Computed values

vdW-DF predicts that arsenic incorporated on the tellurium sublattice (AsTe) (site 1 of 2) in W3S4Te2 [Cm] (1 of 6 replaced) (remark: doubtful: it includes the strain energy of another functional's geometry) has a substitutional energy of 0.35 eV. r2SCAN gives As substituting for Sc (8-fold site) in Sc5Si3 [P63/mcm] (1 in 20) a substitutional energy of 2.07 eV. MS-B86bl gives Pt substituting for Ag (site 1 of 2) in Ag2HgGeTe4 [I-4] (1 in 8) (remark: doubtful: it includes the strain energy of another functional's geometry) a substitutional energy of 0.35 eV. PET-OMAD-S (machine-learned potential) predicts that Hf substituting for Nb in Nb2Ge [I4/mcm] (1 in 16) has a substitutional energy of -0.40 eV.